First-principles data

With hybrid DFT (HSE06), we obtain for Cu on Zr's site in monoclinic ZrO2 (P21/c) (charge +2, spin 3/2, about C1 symmetry, nucleus: O with 3 Zr at 2.09 to 2.16 Å, 3.93 Å from the atom with the most spin) (remark: a lower, rearranged state exists; the ground state is unsure) an isotropic ¹⁷O hyperfine coupling a of -2.71 MHz, an axial ¹⁷O hyperfine coupling b (A∥ = a + 2b) of -3.43 MHz, a net spin on the atom (in its Voronoi cell) of 0.060 electrons, a net s spin on the atom (in its PAW sphere) of 0.002 electrons and a net p spin on the atom (in its PAW sphere) of 0.054 electrons. With transition-state theory on ωB97M-V//r²SCAN+rVV10, we obtain for the reaction O-[C3H9Si]* + Hf(NMe2)4 → O-Hf(NMe2)3* + [C3H9Si]NMe2 (Hf(NMe2)4 = tetrakis(dimethylamido)hafnium) at a full inhibitor layer of (dimethylamino)trimethylsilane (bound by SiMe3(NMe2) + H* → SiC3H9* + C2H7N; 3.9 per nm²), less one molecule per cell, on a-Ta2O5 with a surface OH coverage of 4.7 per nm² (1.27 nm² slab cell, gas phase at 10 Pa) (remark: not checked against measurements; from a constrained structure, not a true saddle; one patch of a glass that a learned potential made; the slab has a lower form; with estimated vibrations) a log10 of the rate constant of the reaction from the adsorbed state in s⁻¹ (250 °C) of -6.8. With hybrid DFT (HSE06), we obtain for amorphous Ga-Zn-O (Ga:Zn = 2:1) (remark: a learned potential made the glass; this method's gaps are too narrow, to judge by measurements; larger cells give narrower gaps) a computed gap with tail states of 3.10 eV. Calculations on a C atom (in C8H13HfO; bonded to 3 H and C) of the adsorbed product of the step O-H* + Hf(MeCp)2Me(OMe) → O-Hf(MeCp)Me(OMe)* + MeCpH on hydroxylated (-111) surface of monoclinic HfO2 with 2.3 terminal and 2.3 bridging OH groups per nm² (adsorbate coverage of 0.76 per nm²) with HSE06 ΔSCF on r²SCAN+rVV10 geometries (remark: its lab check passed, but had no case like this; the product may have lower forms) yield a core-level C 1s binding energy (from the vacuum level of the adsorbate-free surface, calibrated to one measured line) of 290.20 eV. Calculations on polar Pca2₁ Hf0.5Zr0.5O2 containing Al on 6.25% of cation sites together with compensating O-site vacancies on 1.56% of O sites ((111) film, -2% biaxial strain, Hf15Zr15Al2O63 SQS cell, homogeneous polarization switching via Pbcm with O crossing the cation planes) with DFT (r2SCAN) (remark: not checked against measurements; the polar phase is strongly distorted) yield a switching barrier of 146.6 meV per formula unit, an energy of the reversed state relative to the start, with the dopants left in place of 17.5 meV per formula unit and a spontaneous polarization (half the charge switched along c) of 78.4 μC/cm². Calculations on Hf0.5Zr0.5O2:(La,Ta) in the polar Pca2₁ phase, on 12.5% and 12.5% of cation sites respectively (relaxed lattice parameters and positions (zero stress), one Hf12Zr12La4Ta4O64 SQS, no configurational averaging) with r²SCAN+rVV10 (remark: the polar phase is strongly distorted) yield an effective coordination number of La of 7.1, a mean bond length of La of 2.393 Å, an effective coordination number of Hf of 6.3, a mean bond length of Hf of 2.127 Å, an effective coordination number of Zr of 6.3 and a mean bond length of Zr of 2.140 Å. Calculations on a slab model of the tetragonal Hf0.5Zr0.5O2 (112) surface (P42/nmc, free-standing, 8 cation layers) ((hkl) in the 3.6 × 3.6 × 5.2 Å cell setting, Hf/Zr ordered in alternate planes, in-plane ε_xx = ε_yy = +3%, no adsorbates) with r²SCAN+rVV10 (remark: this method missed its lab check; it may have no barrier to the lower form; only metastable) yield a change from the bulk in the spacing between cation layers 1 and 2 (counted from the surface, mean of both faces) of -9.0 %, a change from the bulk in the spacing between cation layers 2 and 3 (counted from the surface, mean of both faces) of 2.3 %, a change from the bulk in the spacing between cation layers 3 and 4 (counted from the surface, mean of both faces) of -2.8 % and a change from the bulk in the spacing between cation layers 4 and 5 (counted from the surface, mean of both faces) of 2.9 %. With RPBE at r²SCAN's lattice, we obtain for C on O's site next to Ge on Si's site in alpha-quartz SiO2 (P3221) (charge -1, C1 symmetry, local vibrational mode: the only one, an asymmetric Si-C-Ge stretch, in a phonon gap) (remark: its lab check passed, but had no case like this) a harmonic wavenumber of 982 cm-1.